At the HSE06 on r2SCAN geometries level, an O atom (bonded to 3 In; to 4 In without the defect; 3.29 Å from the defect) at an O vacancy holding two H (charge 0; as two H on metals; the missing O was bonded to 2 In and 2 Zn; nearest metals In at 2.0 Å, Zn at 2.2 Å, In at 2.3 Å, Zn at 2.5 Å and Zn at 3.5 Å) in low-density a-InGaZnO₄ (ρ = 5.53 g/cm³) (remark: such values missed their lab check; a learned potential made the glass) shows a quadrupole coupling C_Q of ¹⁷O of 4.54 MHz.
According to r2SCAN+rVV10//rev-vdW-DF2, the decomposition of HCN* into CH* and N* over Ni/Si-terminated NiSi(010) (lattice constants ordered b < a < c) (remark: not checked against measurements) has a reaction energy (each species adsorbed separately) of -0.87 eV.
At the rev-vdW-DF2 level, an ordered monolayer of the thiol C6HF5S (R-SH → RS* + H*, R = pentafluorophenyl, H* on a surface anion) on bare Cu2O(111) (3.23 molecules per nm², 2 per cell) (remark: not checked against measurements; a non-stoichiometric surface may be more stable; the molecules pull a cation off the surface, and may etch it) shows a reaction energy per molecule (from the uncoated surface and the gas, negative if favourable) of -2.15 eV and a reaction energy per area (from the uncoated surface and the gas, negative if favourable) of -6.9 eV/nm².
At the PBEsol on r2SCAN+rVV10 geometries level, a free-standing (010) slab of monoclinic (P21/c) HfO₂ with 6 cation layers (H₂O coverage of 1 per 26 Å² on each side) (remark: not checked against measurements) shows an energy relative to the bulk monoclinic (P21/c) phase and free H2O at 0 K of 170.7 meV per cation.
According to RPBE-D3(0) on r2SCAN+rVV10 geometries, H₂O/SiO₂ (single molecule on a pristine free-standing hexagonal bilayer) (remark: r2SCAN+rVV10 missed its lab check on the few such cases measured; partly strain, at r2SCAN+rVV10's lattice constant) has an energy relative to the free gas (at the transition state for passing through) of 0.346 eV, a barrier to pass through the sheet from its physisorption well of 0.514 eV and a barrier from its well within the opening to the highest point of its way through of 0.56 eV.
According to r²SCAN, a substitutional Mg impurity at the Hf site neighboring the H interstitial in monoclinic HZO (Pc, no. 7) (polar orthorhombic phase, Hf and Zr in alternate (001) planes, charge -1, C1 symmetry, local vibrational mode: the highest of 2, mainly a stretch of O-H) has a share of the mode's kinetic energy (on the defect's H) of 0.94 and a share of the mode's kinetic energy (on an O 0.97 Å from the defect's H) of 0.06.
According to r²SCAN, a regular Si-O bond near the interface of HfO2/SiO2 on Si(001) (1.7 Å into the amorphous SiO2 from interface 1, the upper (001) face of Si against SiO2, total charge 0, reaction: among the atoms of Si-O + H2, a step that breaks Hf-H and H-H and forms O-H and Si-H) (remark: one path at one site in one model; not checked against measurements) has an energy of the initial state relative to the neutral site alone and H2 in the gas of -0.26 eV and an energy of the final state relative to the neutral site alone and H2 in the gas of 1.77 eV.
At the transition-state theory on r2SCAN+rVV10 (no better than guessing on published processes) level, the initial uptake of MoF6 after the inhibitor aniline (100 Pa; a layer with a one-molecule gap in each cell wherever it stays) on clean W(110) vs. a-Si₃N₄ bearing 4.3 NH₂/nm² and 4.3 NH/nm² (precursor pressure at the surface 10 Pa) (remark: this method missed its lab check on sticking probabilities; first steps on ideal surfaces, not a film's selectivity; one patch of a glass that a learned potential made; the slab has a lower form; this approach missed its lab check on selectivity; uptake on W(110) is rough) shows a log10 of the uptake rate on W(110) over that on Si3N4 (250 °C) of 0.2, a log10 of the uptake rate on W(110) over that on Si3N4 (400 °C) of 1.0 and a log10 of the uptake rate on W(110) over that on Si3N4 (550 °C) of 1.7.